Relaxed structures from a DFT study of these cases:
- an O vacancy with added S near the interface of amorphous Al2O3 on amorphous In3GaZn2O8
- an O vacancy near the interface of amorphous Al2O3 on amorphous In3GaZn2O8

They can include metastable forms and reference structures, such as a clean host or a free molecule. Learned potentials proposed many of the starting structures, and made any amorphous part.

A periodic cell (Al52Ga10In30O157SZn20, charge +5, net moment 1 μB), relaxed in r2SCAN:
270
Lattice="11 0 0 0 11 0 0 0 26.1985" pbc="T T T"
O 0.329 10.038 0.243
O 7.527 9.458 0.288
In 8.203 3.548 0.381
O 5.432 7.107 0.41
In 2.53 3.715 0.589
Zn 6.93 0.236 0.796
Zn 3.615 0.303 0.768
O 9.191 5.194 1.024
Ga 5.681 5.259 0.977
O 5.991 3.23 1.121
In 9.406 9.133 1.061
In 3.45 7.446 1.152
O 1.321 7.718 1.224
O 3.81 5.202 1.393
In 0.066 6.033 1.43
Zn 0.024 2.495 1.617
O 9.166 2.28 1.699
O 3.255 9.652 1.76
O 3.268 2.042 1.887
Zn 1.319 9.713 1.982
O 1.014 4.025 2.316
O 5.789 0.152 2.41
O 9.434 7.526 2.406
O 0.81 0.82 2.502
O 8.809 10.572 2.529
In 5.304 2.157 2.732
O 6.481 5.676 2.665
Zn 8.399 5.821 2.675
O 3.986 7.223 3.229
Ga 10.277 0.174 3.438
Ga 2.256 1.579 3.412
Zn 3.985 5.146 3.354
Zn 8.838 2.851 3.473
O 0.176 9.502 3.638
In 4.228 9.525 3.592
O 0.515 6.552 3.728
O 7.155 2.04 3.904
In 7.206 10.736 4.043
O 9.409 4.595 4.074
Ga 10.144 7.802 4.109
O 4.587 3.492 4.189
O 6.096 8.974 4.187
O 3.366 0.374 4.29
Zn 2.292 7.143 4.299
In 0.563 4.469 4.357
In 6.206 6.926 4.435
O 10.07 1.614 4.552
O 2.561 5.299 4.832
O 1.665 2.576 4.872
O 8.414 7.195 4.965
O 2.901 8.742 5.225
Zn 1.131 9.529 5.343
O 8.739 10.299 5.522
In 6.258 2.918 5.555
O 6.667 5.041 5.566
O 6.14 0.531 5.82
O 10.727 8.204 5.929
Zn 4.13 0.547 6.024
In 3.155 3.777 5.984
In 8.767 5.193 6.01
In 9.044 1.244 6.292
O 5.171 7.085 6.313
Zn 1.125 1.51 6.504
O 10.987 4.821 6.565
O 4.52 2.387 6.666
O 8.102 3.146 6.708
In 8.68 8.522 6.701
O 1.296 10.648 6.874
Zn 0.238 6.699 7.089
In 3.81 8.331 7.13
Zn 5.777 5.543 7.221
O 2.042 2.891 7.575
O 9.205 6.604 7.627
O 10.549 1.716 7.736
O 4.19 10.388 7.725
In 6.268 10.902 7.811
O 1.735 7.807 7.886
O 7.114 8.983 8.042
O 8.088 0.799 8.109
O 4.09 4.725 8.092
Ga 0.939 9.503 8.222
In 0.232 3.64 8.401
In 3.896 2.665 8.68
In 7.612 2.98 8.795
O 6.765 4.994 8.848
O 10.168 9.425 8.876
O 5.813 1.815 9.031
Zn 8.564 5.777 9.262
O 4.316 8.032 9.282
In 9.64 0.511 9.363
O 9.448 4.005 9.567
In 4.747 5.557 9.841
Zn 2.255 7.586 9.843
In 6.513 8.277 9.878
O 1.743 9.641 9.932
In 3.78 10.248 9.95
O 3.147 1.261 9.977
O 1.632 3.761 10.151
O 0.411 6.926 10.411
Ga 10.083 8.2 10.364
O 8.437 7.366 10.47
O 5.902 10.304 10.532
O 10.977 1.385 10.62
O 8.15 1.723 10.636
Zn 6.297 1.235 10.832
Ga 1.733 2.055 10.845
O 4.942 3.642 11.007
O 3.099 6.266 11.128
O 5.958 6.589 11.128
Zn 0.72 10.604 11.356
In 1.246 5.351 11.527
In 9.399 2.97 11.681
O 10.18 9.496 11.717
O 3.776 9.48 12.072
Zn 7.756 6.519 12.236
O 1.86 0.906 12.324
O 0.034 3.962 12.419
In 4.462 7.379 12.424
S 5.001 3.559 12.514
O 8.066 4.534 12.515
Zn 5.664 10.071 12.516
O 5.433 2.01 12.689
O 6.29 8.28 12.936
O 3.553 3.596 12.993
Ga 10.045 8.808 13.438
O 10.044 1.617 13.476
O 8.756 7.499 13.641
O 0.773 8.23 13.701
Ga 0.852 1.314 13.796
In 2.548 9.451 13.763
O 1.334 5.47 14.062
O 3.358 7.455 14.101
O 6.516 10.747 14.101
Al 0.171 4.131 14.164
Al 8.013 4.241 14.235
Ga 6.175 1.495 14.433
O 7.633 2.562 14.597
Zn 3.144 4.67 14.556
O 1.206 2.839 14.749
In 7.253 8.717 14.696
O 1.302 10.825 14.726
O 9.652 4.623 14.898
Al 0.979 6.991 14.941
O 9.447 9.872 14.893
In 9.187 1.086 15.301
O 7.327 5.558 15.255
O 4.161 5.73 15.843
O 10.399 7.238 15.799
O 3.169 9.343 15.793
Al 9.024 6.102 15.884
Al 3.737 7.59 15.955
O 5.719 7.684 15.961
O 5.269 1.547 16.057
Al 5.859 5.816 16.337
O 2.021 6.836 16.317
O 3.019 3.588 16.395
Al 9.913 8.89 16.377
Al 1.918 10.456 16.42
Al 1.317 2.62 16.605
O 8.204 8.309 16.642
O 10.483 2.109 16.665
O 7.868 0.399 16.795
O 2.139 1.112 16.934
Al 2.313 5.199 16.937
O 0.678 4.337 16.994
O 0.373 9.661 17.042
Al 6.107 0.384 17.15
Al 4.541 2.914 17.052
O 5.824 4.133 17.149
Al 9.928 3.681 17.407
O 8.984 5.229 17.418
Al 6.603 8.197 17.526
O 5.543 9.787 17.462
O 8.22 2.956 17.681
O 6.687 6.336 17.932
O 3.934 7.657 17.946
Al 7.373 4.481 18.034
Al 8.111 1.371 18.323
O 2.643 10.196 18.253
Al 4.13 9.32 18.43
O 4.153 2.051 18.515
O 2.59 5.278 18.641
O 6.444 1.008 18.787
Al 2.546 1.093 18.806
O 1.45 2.592 18.808
Al 0.916 9.563 18.794
O 10.233 3.489 19.212
Al 2.853 6.935 19.173
Al 1.165 4.346 19.314
O 1.429 7.945 19.296
O 6.83 8.445 19.272
O 10.226 9.056 19.338
O 9.361 0.861 19.413
O 0.073 5.721 19.518
O 0.845 0.229 19.563
Al 10.913 1.847 19.569
Al 7.243 6.723 19.713
O 7.571 4.685 19.813
Al 5.083 1.533 19.998
Al 9.461 5.013 20.032
Al 10.697 7.399 19.986
O 8.95 6.777 20.069
O 4.529 9.36 20.161
Al 9.457 10.294 20.291
O 3.392 0.809 20.463
Al 6.304 9.662 20.514
O 3.534 6.702 20.778
O 6.015 6.291 20.92
O 5.933 2.807 20.99
O 1.848 4.258 21.025
O 7.961 10.032 21.056
O 5.791 0.333 21.212
O 0.414 1.902 21.297
Al 6.188 4.554 21.328
Al 0.901 0.188 21.5
O 1.942 9.764 21.504
Al 3.674 10.282 21.495
O 9.866 4.603 21.693
O 0.124 7.385 21.709
Al 2.939 5.418 21.803
Al 4.934 7.412 21.833
O 10.344 10.436 21.781
O 6.19 8.7 22.085
Al 1.33 3.04 22.19
Al 6.581 1.615 22.272
O 4.383 4.505 22.3
Al 1.657 8.134 22.445
Al 0.104 5.735 22.615
O 3.563 8.434 22.633
O 8.204 2.271 22.711
Al 7.612 9.535 22.721
O 7.198 4.811 22.836
O 1.888 6.299 22.906
O 2.729 2.34 23.033
Al 8.829 4.066 23.025
O 4.018 10.926 23.217
O 0.995 0.382 23.427
O 0.64 4.037 23.406
Al 4.147 3.256 23.504
Al 10.459 10.004 23.479
O 7.069 0.057 23.558
O 5.08 6.69 23.602
O 9.01 8.878 23.552
O 5.58 2.231 23.675
O 9.785 5.829 23.843
Al 2.642 0.771 23.865
O 0.738 8.8 23.913
Al 6.504 5.796 24.148
Al 8.554 1.491 24.293
Al 4.092 8.033 24.265
Al 5.423 10.875 24.321
Al 9.224 7.338 24.475
O 9.844 0.321 24.634
O 9.335 3.319 24.656
O 7.495 7.12 24.831
O 5.351 9.169 24.848
Al 0.043 3.849 25.018
O 3.999 3.346 25.278
Al 0.535 0.59 25.417
O 2.782 7.994 25.394
O 2.349 0.509 25.542
O 6.458 4.63 25.481
Al 5.669 2.562 25.577
O 7.435 1.783 25.66
Al 0.99 8.376 25.664
Al 6.51 8.235 25.819
O 5.172 0.761 25.85
O 0.534 2.335 25.892
O 10.249 7.715 25.854
O 0.981 4.968 26.002

A periodic cell (Al52Ga10In30O157SZn20, charge +6), relaxed in HSE06:
270
Lattice="11 0 0 0 11 0 0 0 26.1985" pbc="T T T"
O 7.51 9.447 0.301
O 0.297 10.021 0.253
In 8.202 3.542 0.383
O 5.421 7.125 0.419
In 2.54 3.732 0.592
Zn 6.892 0.217 0.785
Zn 3.59 0.298 0.757
Ga 5.681 5.282 0.982
O 5.992 3.241 1.127
O 9.172 5.178 1.072
In 3.441 7.453 1.147
In 9.38 9.116 1.056
O 1.309 7.691 1.215
O 3.81 5.212 1.391
In 0.042 6.024 1.397
Zn 0.028 2.502 1.601
O 9.17 2.292 1.708
O 3.233 9.651 1.778
O 3.258 2.046 1.89
Zn 1.294 9.687 1.976
O 0.995 4.046 2.319
O 5.783 0.162 2.429
O 9.437 7.529 2.413
O 0.794 0.821 2.499
O 8.795 10.541 2.553
In 5.306 2.16 2.715
O 6.451 5.71 2.698
Zn 8.375 5.841 2.695
O 3.958 7.233 3.229
Zn 3.984 5.151 3.346
Ga 10.268 0.173 3.416
Ga 2.244 1.562 3.397
Zn 8.841 2.837 3.482
In 4.193 9.517 3.6
O 0.17 9.508 3.654
O 0.502 6.564 3.769
O 7.141 2.054 3.907
In 7.185 10.733 4.042
O 9.397 4.585 4.115
Ga 10.137 7.815 4.111
O 4.579 3.481 4.172
O 6.047 8.992 4.229
O 3.34 0.366 4.301
In 0.543 4.493 4.344
Zn 2.29 7.132 4.315
In 6.184 6.947 4.475
O 10.042 1.569 4.573
O 1.624 2.565 4.843
O 2.553 5.279 4.836
O 8.384 7.196 4.963
O 2.886 8.737 5.25
Zn 1.115 9.524 5.364
In 6.252 2.948 5.533
O 6.636 5.058 5.614
O 8.661 10.292 5.566
O 6.152 0.57 5.825
In 3.116 3.71 5.913
O 10.681 8.22 5.94
Zn 4.155 0.568 6.005
In 8.742 5.195 6.018
In 8.995 1.238 6.292
O 5.159 7.108 6.366
Zn 1.077 1.505 6.488
O 10.976 4.834 6.594
O 4.524 2.427 6.652
O 8.072 3.143 6.712
In 8.636 8.51 6.691
O 1.27 10.649 6.892
Zn 0.214 6.715 7.075
In 3.802 8.373 7.143
Zn 5.709 5.529 7.261
O 2.036 2.885 7.549
O 9.16 6.607 7.611
O 10.514 1.735 7.715
O 4.204 10.428 7.71
In 6.272 10.917 7.792
O 1.724 7.82 7.89
O 8.083 0.8 8.129
O 7.101 9.005 8.059
O 4.093 4.719 8.209
Ga 0.935 9.508 8.241
In 0.227 3.633 8.387
In 3.885 2.649 8.648
In 7.614 2.983 8.793
O 6.761 4.978 8.883
O 10.175 9.45 8.902
O 5.813 1.82 9.016
In 9.646 0.529 9.345
Zn 8.555 5.785 9.264
O 4.279 8.166 9.294
O 9.447 4.01 9.54
Zn 2.266 7.589 9.841
In 6.46 8.298 9.861
O 1.754 9.655 9.933
O 3.145 1.277 9.972
In 4.806 5.428 9.961
In 3.779 10.268 9.964
O 1.596 3.763 10.139
O 0.402 6.945 10.435
O 8.403 7.393 10.447
Ga 10.06 8.214 10.38
O 10.984 1.371 10.582
O 8.155 1.758 10.627
O 5.898 10.307 10.574
Zn 6.307 1.24 10.817
Ga 1.719 2.06 10.836
O 5.003 3.581 11.08
O 3.105 6.248 11.12
O 5.908 6.668 11.118
Zn 0.711 10.605 11.342
In 1.237 5.354 11.524
In 9.381 2.987 11.698
O 10.146 9.538 11.69
O 3.763 9.506 12.092
Zn 7.72 6.563 12.249
O 1.831 0.921 12.317
O 0.044 3.929 12.392
O 8.071 4.566 12.513
In 4.375 7.39 12.458
S 5.02 3.485 12.589
Zn 5.659 10.04 12.557
O 5.447 1.959 12.734
O 3.578 3.537 13.021
O 6.175 8.23 13.039
Ga 10.041 8.872 13.424
O 10.05 1.628 13.488
O 8.72 7.616 13.574
O 0.773 8.325 13.626
Ga 0.855 1.343 13.805
In 2.551 9.542 13.778
O 1.358 5.479 13.925
Al 0.198 4.144 14.133
O 3.172 7.505 14.08
O 6.551 10.742 14.112
Al 8.041 4.264 14.235
Ga 6.212 1.484 14.483
O 7.651 2.583 14.59
Zn 3.162 4.658 14.592
In 7.263 8.724 14.72
O 1.211 2.861 14.769
Al 1.149 7.041 14.789
O 1.349 10.886 14.759
O 9.69 4.628 14.861
O 9.497 9.914 14.9
O 7.427 5.613 15.245
In 9.191 1.09 15.311
O 4.388 5.798 15.503
O 10.491 7.243 15.698
O 3.18 9.325 15.799
Al 9.133 6.086 15.883
Al 3.775 7.555 15.925
O 5.771 7.747 15.996
O 5.263 1.586 16.073
O 2.092 6.719 16.241
Al 5.943 5.862 16.278
Al 9.981 8.875 16.329
O 3.016 3.696 16.426
Al 1.954 10.463 16.45
Al 1.28 2.606 16.624
O 8.274 8.332 16.638
O 10.464 2.081 16.693
O 7.833 0.447 16.784
O 2.166 1.135 16.947
O 0.593 4.304 16.97
Al 2.124 5.168 17.014
O 0.411 9.648 17.042
Al 4.543 2.982 17.065
O 5.832 4.194 17.129
Al 6.08 0.417 17.179
Al 9.903 3.654 17.445
O 9.013 5.225 17.414
Al 6.672 8.225 17.538
O 5.558 9.807 17.492
O 8.203 2.976 17.711
O 6.734 6.362 17.922
O 3.916 7.628 17.93
Al 7.378 4.522 18.03
Al 8.103 1.382 18.328
O 2.66 10.201 18.253
Al 4.136 9.294 18.416
O 4.161 2.101 18.522
O 2.517 5.275 18.677
O 6.442 1.03 18.807
Al 2.559 1.114 18.809
O 1.437 2.603 18.805
Al 0.925 9.56 18.8
O 10.23 3.482 19.245
Al 2.851 6.926 19.186
O 1.431 7.939 19.296
O 6.84 8.451 19.286
O 9.36 0.851 19.399
Al 1.133 4.325 19.409
O 10.241 9.056 19.35
O 0.056 5.714 19.543
O 0.855 0.23 19.559
Al 10.909 1.831 19.571
Al 7.244 6.726 19.724
O 7.567 4.707 19.813
Al 5.086 1.554 20.002
Al 10.695 7.401 20
Al 9.442 5.022 20.052
O 8.948 6.786 20.084
O 4.523 9.353 20.156
Al 9.449 10.288 20.286
O 3.402 0.824 20.447
Al 6.294 9.669 20.516
O 3.533 6.684 20.787
O 6.013 6.296 20.932
O 5.93 2.819 21.009
O 1.849 4.247 21.071
O 7.95 10.048 21.055
O 5.775 0.341 21.218
O 0.425 1.896 21.293
Al 6.179 4.563 21.352
Al 0.893 0.18 21.495
O 1.95 9.775 21.511
Al 3.681 10.302 21.476
O 9.856 4.604 21.706
O 0.128 7.384 21.718
Al 2.938 5.42 21.836
Al 4.928 7.419 21.838
O 10.337 10.434 21.773
O 6.18 8.713 22.085
Al 1.32 3.023 22.219
Al 6.575 1.622 22.278
O 4.377 4.503 22.334
Al 1.654 8.135 22.452
Al 0.096 5.734 22.623
O 3.548 8.421 22.636
O 8.19 2.283 22.729
Al 7.602 9.545 22.715
O 7.188 4.815 22.855
O 1.874 6.297 22.924
Al 8.824 4.082 23.046
O 2.716 2.329 23.062
O 4.005 10.921 23.209
O 0.972 0.381 23.425
O 0.619 4.029 23.414
Al 4.139 3.241 23.52
O 8.996 8.883 23.545
Al 10.446 10.004 23.47
O 7.065 0.064 23.56
O 5.075 6.704 23.613
O 5.565 2.208 23.691
O 9.766 5.833 23.838
Al 2.622 0.746 23.861
O 0.724 8.804 23.917
Al 6.494 5.804 24.158
Al 8.534 1.485 24.296
Al 4.082 8.046 24.266
Al 5.412 10.895 24.308
Al 9.212 7.345 24.463
O 9.828 0.315 24.629
O 9.326 3.322 24.675
O 7.487 7.13 24.832
O 5.339 9.187 24.846
Al 0.041 3.81 25.021
O 3.999 3.341 25.293
Al 0.516 0.567 25.408
O 2.774 8.006 25.402
O 2.326 0.465 25.532
O 6.458 4.652 25.503
Al 5.665 2.56 25.588
O 7.424 1.786 25.668
Al 0.974 8.373 25.661
Al 6.493 8.241 25.805
O 5.162 0.757 25.858
O 0.527 2.305 25.888
O 10.233 7.706 25.852
O 0.969 4.928 26.01

A periodic cell (Al52Ga10In30O157SZn20, charge +5, net moment 1 μB), relaxed in HSE06:
270
Lattice="11 0 0 0 11 0 0 0 26.1985" pbc="T T T"
O 0.32 10.028 0.241
O 7.517 9.437 0.3
In 8.226 3.533 0.351
O 5.43 7.114 0.403
In 2.549 3.719 0.572
Zn 3.605 0.307 0.75
Zn 6.894 0.21 0.778
O 9.191 5.175 1.035
Ga 5.692 5.268 0.962
O 6.003 3.232 1.114
In 3.456 7.452 1.139
In 9.393 9.123 1.053
O 1.325 7.689 1.209
O 3.822 5.197 1.383
In 0.06 6.02 1.373
Zn 0.036 2.494 1.593
O 9.173 2.302 1.708
O 3.244 9.66 1.775
O 3.268 2.047 1.898
Zn 1.306 9.707 1.967
O 1.002 4.051 2.304
O 5.794 0.178 2.425
O 9.46 7.524 2.397
O 0.806 0.832 2.523
O 8.809 10.547 2.548
In 5.319 2.173 2.719
O 6.483 5.703 2.658
Zn 8.408 5.826 2.671
O 3.974 7.229 3.212
Zn 3.978 5.131 3.34
Ga 10.272 0.175 3.436
Ga 2.265 1.569 3.42
Zn 8.838 2.829 3.486
O 0.185 9.51 3.64
In 4.2 9.524 3.6
O 0.516 6.565 3.771
O 7.145 2.032 3.943
O 9.414 4.581 4.091
Ga 10.152 7.818 4.099
In 7.187 10.744 4.055
O 4.592 3.476 4.188
O 6.068 8.995 4.178
O 3.363 0.369 4.323
In 0.562 4.489 4.335
Zn 2.305 7.133 4.301
In 6.206 6.946 4.408
O 10.043 1.581 4.584
O 2.57 5.28 4.823
O 1.65 2.583 4.861
O 8.4 7.204 4.935
O 2.896 8.733 5.245
Zn 1.133 9.537 5.351
O 8.696 10.303 5.532
In 6.246 2.926 5.569
O 6.67 5.042 5.552
O 6.166 0.535 5.911
O 10.691 8.244 5.93
Zn 4.176 0.549 6.044
In 3.133 3.753 5.965
In 8.759 5.194 5.994
In 8.984 1.244 6.304
O 5.175 7.101 6.267
Zn 1.092 1.546 6.514
O 10.988 4.847 6.573
O 4.514 2.414 6.683
O 8.07 3.157 6.728
In 8.626 8.521 6.662
O 1.258 10.677 6.871
Zn 0.222 6.732 7.052
In 3.823 8.314 7.13
Zn 5.772 5.559 7.192
O 2.036 2.932 7.584
O 9.184 6.623 7.568
O 10.515 1.769 7.72
O 4.182 10.359 7.739
O 1.725 7.836 7.889
In 6.261 10.902 7.927
O 8.079 0.808 8.135
O 4.103 4.777 8.102
O 7.138 8.979 8.065
Ga 0.93 9.527 8.213
In 0.221 3.677 8.4
In 3.924 2.76 8.693
In 7.614 3.037 8.818
O 6.762 5.072 8.842
O 10.196 9.488 8.937
O 5.828 1.912 9.092
Zn 8.572 5.831 9.217
O 4.381 7.885 9.211
In 9.655 0.575 9.345
O 9.436 4.056 9.522
In 4.766 5.733 9.796
O 3.121 1.359 9.947
Zn 2.246 7.628 9.861
In 6.543 8.352 9.934
O 1.764 9.686 9.896
In 3.739 10.361 9.924
O 1.568 3.833 10.168
O 5.831 10.333 10.301
Ga 10.113 8.249 10.407
O 0.424 6.964 10.465
O 8.473 7.398 10.456
O 10.99 1.393 10.606
O 8.194 1.774 10.616
Ga 1.713 2.131 10.844
Zn 6.316 1.318 10.907
O 4.997 3.838 11.003
O 3.11 6.334 11.133
O 6.009 6.692 11.186
Zn 0.756 10.649 11.372
In 1.276 5.401 11.604
In 9.397 2.95 11.757
O 10.231 9.524 11.759
O 3.603 9.492 12.005
Zn 7.854 6.426 12.183
O 1.849 1.012 12.32
O 10.993 4.022 12.425
In 4.488 7.474 12.423
S 4.912 4.03 12.492
Zn 5.358 10.341 12.54
O 8.054 4.5 12.578
O 5.587 1.2 12.693
O 3.464 3.801 12.895
O 6.141 8.69 12.886
Ga 10.011 8.816 13.47
O 10.092 1.712 13.56
O 8.62 7.594 13.555
O 0.73 8.188 13.721
Ga 0.902 1.364 13.844
In 2.494 9.38 13.794
O 1.276 5.477 14.056
O 3.404 7.463 14.091
Al 0.109 4.127 14.185
Al 8.005 4.205 14.314
Ga 6.167 1.41 14.416
O 7.634 2.505 14.576
Zn 2.986 4.469 14.646
In 7.141 8.711 14.686
O 1.328 10.837 14.707
O 1.267 2.915 14.764
O 9.47 9.879 14.905
O 9.622 4.633 14.968
Al 0.909 6.957 14.979
O 6.546 10.689 15.019
O 7.28 5.524 15.291
In 9.194 1.088 15.366
O 10.341 7.241 15.78
O 3.152 9.333 15.794
O 4.074 5.693 15.9
O 5.683 7.616 15.946
Al 8.914 6.184 15.99
Al 3.71 7.578 15.958
O 5.297 1.589 16.061
O 1.99 6.849 16.316
Al 5.794 5.771 16.373
Al 9.877 8.9 16.38
Al 1.913 10.453 16.426
O 3.03 3.554 16.462
O 10.513 2.177 16.636
O 8.193 8.15 16.597
Al 1.33 2.647 16.688
Al 6.273 0.219 16.855
O 2.117 1.105 16.939
O 8.107 0.319 16.952
Al 2.404 5.233 16.961
O 0.365 9.645 17.032
Al 4.574 2.854 17.088
O 0.721 4.373 17.078
O 5.806 4.121 17.19
Al 9.924 3.701 17.413
O 8.965 5.235 17.472
Al 6.575 8.14 17.53
O 5.591 9.722 17.467
O 8.22 2.947 17.699
O 6.654 6.308 17.948
O 3.916 7.667 17.944
Al 7.358 4.46 18.054
O 2.641 10.193 18.249
Al 8.066 1.369 18.381
Al 4.15 9.336 18.406
O 4.099 2.096 18.567
O 6.383 0.957 18.655
O 2.608 5.307 18.669
Al 2.546 1.09 18.814
O 1.429 2.578 18.801
Al 0.908 9.56 18.783
O 10.236 3.503 19.217
Al 2.851 6.964 19.19
Al 1.152 4.363 19.258
O 1.421 7.959 19.321
O 6.836 8.406 19.273
O 10.216 9.059 19.328
O 9.333 0.909 19.493
O 0.071 5.734 19.532
O 0.824 0.219 19.564
Al 10.899 1.856 19.585
Al 7.241 6.702 19.727
O 7.563 4.683 19.83
Al 5.107 1.494 19.932
Al 9.463 5.019 20.027
Al 10.687 7.408 19.995
O 8.945 6.772 20.079
O 4.533 9.347 20.15
Al 9.462 10.306 20.283
O 3.402 0.769 20.456
Al 6.312 9.646 20.486
O 3.543 6.708 20.785
O 6.019 6.279 20.942
O 5.935 2.795 20.96
O 1.845 4.255 20.996
O 7.971 9.991 21.038
O 5.838 0.332 21.169
O 0.429 1.889 21.302
Al 6.19 4.539 21.319
Al 0.895 0.174 21.489
O 1.935 9.755 21.519
Al 3.666 10.257 21.474
O 9.854 4.6 21.692
O 0.11 7.386 21.719
Al 2.938 5.407 21.778
Al 4.935 7.409 21.832
O 10.34 10.427 21.78
O 6.179 8.706 22.079
Al 6.578 1.621 22.232
Al 1.347 3.042 22.163
O 4.377 4.494 22.302
Al 1.65 8.119 22.439
Al 0.1 5.724 22.596
O 3.557 8.425 22.632
O 8.196 2.263 22.704
Al 7.613 9.525 22.698
O 7.192 4.788 22.841
O 1.883 6.287 22.883
O 2.725 2.328 23.032
Al 8.825 4.048 23.016
O 4.024 10.918 23.193
O 0.986 0.365 23.433
O 0.645 4.026 23.382
Al 4.149 3.235 23.491
O 9.001 8.867 23.547
Al 10.453 9.985 23.468
O 7.087 0.049 23.551
O 5.083 6.696 23.61
O 5.577 2.199 23.663
Al 2.64 0.75 23.841
O 9.798 5.822 23.843
O 0.73 8.786 23.915
Al 6.504 5.79 24.137
Al 8.523 1.445 24.265
Al 4.094 8.043 24.257
Al 5.429 10.888 24.29
Al 9.23 7.33 24.46
O 9.833 0.301 24.621
O 9.339 3.31 24.645
O 7.501 7.109 24.824
O 5.355 9.18 24.837
Al 0.053 3.815 24.985
O 4.011 3.332 25.27
Al 0.533 0.572 25.378
O 2.789 8.006 25.397
O 2.349 0.489 25.521
O 6.465 4.635 25.484
Al 5.678 2.556 25.567
O 7.435 1.779 25.65
Al 0.988 8.374 25.658
O 5.177 0.752 25.842
Al 6.508 8.228 25.791
O 0.53 2.308 25.875
O 10.244 7.709 25.853
O 0.987 4.923 25.986
